Calculated properties

## Na9 Nb1 O16 Sm6 (P2)
HSE06 results
density: 5.35 g/cm³
energy above competing phases: 40 meV/atom

## Ba2 O3 (P4/mmm)
G0W0@HSE06 results
least direct gap by G0W0 from HSE06: 3.77 eV
excess of the least direct gap over the band gap by G0W0 from HSE06: 0.31 eV